Computed values

Calculations on cubic WNb [Pm-3m] with PBEsol yield a mean density of states in a window of roughly ±0.2 eV centred on EF of 0.581 states/eV per atom, a mean Fermi speed of 8.256 10⁵ m/s and an energy relative to the Cmmm phase of 7.36 meV per atom.

With WC, we obtain for trigonal Re2Se3Te [P3m1] (on the lattice of W2Se3Te) a mean density of states in a window of roughly ±0.2 eV centred on EF of 0.832 states/eV per atom, a spin polarization near the Fermi level of 9.69 % and a largest local magnetic moment (spin contribution) of 0.219 μ_B.

Calculations on tetragonal Ni2KPBr [I4mm] (at 4 GPa) with WC yield a mean density of states in a window of roughly ±0.2 eV centred on EF of 0.696 states/eV per atom.

With PBEsol, we obtain for A15 V3Ge a mean density of states in a window of roughly ±0.2 eV centred on EF of 1.540 states/eV per atom.